{"compound": "trigonal InGaNAs", "space_group": "P3m1, #156", "method": "PET-OMat-S (machine-learned potential)", "min. optical phonon freq. at Γ (imag. as negative) [cm^-1]": 33.77}
{"compound": "tetragonal ordered CdSe0.5Te0.5", "space_group": "P-4m2, #115", "system": "(001)-plane biaxial strain: -0.8%", "method": "PBE+SOC", "min. optical phonon freq. at Γ (imag. as negative) [cm^-1]": 31.12}
{"compound": "CdHgPCl", "space_group": "Pmm2", "system": "-2.4% biaxial strain in the (010) plane", "method": "PBE+D3(BJ)", "min. optical phonon freq. at Γ (imag. as negative) [cm^-1]": 48.86}
{"compound": "trigonal ordered CdS0.5Se0.5", "space_group": "P3m1, #156", "system": "(11-20)-plane biaxial strain: +1.5%", "method": "MACE-MPA-0 (machine-learned potential)", "min. optical phonon freq. at Γ (imag. as negative) [cm^-1]": 38.43}
{"compound": "tetragonal ordered Li0.8Na0.2F", "space_group": "I4/mmm, #139", "method": "GGA-PBEsol", "min. optical phonon freq. at Γ (imag. as negative) [cm^-1]": 106.4}
{"compound": "rhombohedral Au2In3Sb", "space_group": "R3m, #160", "method": "PET-OMat-S (machine-learned potential)", "min. optical phonon freq. at Γ (imag. as negative) [cm^-1]": 22.10}
{"compound": "ZnI2 (zinc diiodide)", "system": "isolated sheet", "method": "GGA-PBEsol", "min. optical phonon freq. at Γ (imag. as negative) [cm^-1]": 44.61}
{"compound": "rhombohedral BiSb3Se2Te4", "space_group": "R3m, #160", "method": "PET-OMat-S+D3(BJ) (machine-learned potential)", "min. optical phonon freq. at Γ (imag. as negative) [cm^-1]": 19.12}
{"compound": "zabuyelite (Li2CO3)", "space_group": "C2/c", "system": "+2.4% biaxial strain in the (001) plane, other dimensions held", "method": "GGA-PBEsol", "min. optical phonon freq. at Γ (imag. as negative) [cm^-1]": 104.9, "mean electronic dielectric constant ε∞": 2.422, "zero-frequency electronic refractive index (directional average)": 1.556, "observed": "unstrained Li2CO3 (monoclinic, C2/c): refractive index 1.43 (at 589 nm, lower of two listed values)"}
{"compound": "GaAs", "space_group": "P63mc", "system": "on the lattice of GaP", "method": "GGA-PBE", "min. optical phonon freq. at Γ (imag. as negative) [cm^-1]": 36.63}
{"compound": "tetragonal ZrTiCo2P2", "space_group": "P-4m2, #115", "method": "PET-OMat-S+D3(BJ) (machine-learned potential)", "min. optical phonon freq. at Γ (imag. as negative) [cm^-1]": 167.2}
{"compound": "cubic CuNi3", "space_group": "Pm-3m, #221", "method": "GGA-PBE", "min. optical phonon freq. at Γ (imag. as negative) [cm^-1]": 168.8}
{"compound": "h-boron nitride", "method": "DFT-LDA", "min. optical phonon freq. at Γ (imag. as negative) [cm^-1]": 61.30}
{"compound": "Al2AsSb", "space_group": "R3m", "method": "GGA-PBEsol", "min. optical phonon freq. at Γ (imag. as negative) [cm^-1]": 58.85}
{"compound": "trirutile lithium hexafluorotitanate", "system": "(001)-plane biaxial strain: -4.5%", "method": "PET-MAD-S 1.6 (machine-learned potential)", "min. optical phonon freq. at Γ (imag. as negative) [cm^-1]": 37.62}
{"compound": "tetragonal ScGeSbTe4", "space_group": "I-4m2, #119", "method": "PET-OMAD-S (machine-learned potential)", "min. optical phonon freq. at Γ (imag. as negative) [cm^-1]": -61.41}
{"compound": "Sc3InN4", "space_group": "P4/mmm", "system": "-2% uniaxial strain along [100]", "method": "PET-MAD-S 1.6 (machine-learned potential)", "min. optical phonon freq. at Γ (imag. as negative) [cm^-1]": 128.6}
{"compound": "tetragonal PtAu", "space_group": "P4/mmm, #123", "system": "(110)-plane biaxial strain: +1%", "method": "PET-OMAD-S (machine-learned potential)", "min. optical phonon freq. at Γ (imag. as negative) [cm^-1]": 96.93}
{"compound": "Y2SnTiO6", "space_group": "R32", "method": "MACE-MPA-0+D3(BJ) (machine-learned potential)", "min. optical phonon freq. at Γ (imag. as negative) [cm^-1]": -297.7}
{"compound": "Al2AsBi", "space_group": "P3m1", "method": "GGA-PBEsol", "min. optical phonon freq. at Γ (imag. as negative) [cm^-1]": 40.76}
{"compound": "orthorhombic KLaTi2O6", "space_group": "Amm2, #38", "method": "GGA-PBE", "min. optical phonon freq. at Γ (imag. as negative) [cm^-1]": 59.09, "mean electronic dielectric constant ε∞": 6.101, "zero-frequency electronic refractive index (directional average)": 2.470}
{"compound": "HfSSe", "space_group": "P3m1", "system": "-1.5% biaxial strain in the (0001) plane", "method": "rev-vdW-DF2", "min. optical phonon freq. at Γ (imag. as negative) [cm^-1]": 105.7}
{"compound": "cubic LuMg2", "space_group": "Fd-3m, #227", "method": "GGA-PBEsol", "min. optical phonon freq. at Γ (imag. as negative) [cm^-1]": 70.83}
{"compound": "rhombohedral Sc6GaN7", "space_group": "R-3m, #166", "method": "PET-OMAD-S (machine-learned potential)", "min. optical phonon freq. at Γ (imag. as negative) [cm^-1]": 83.92}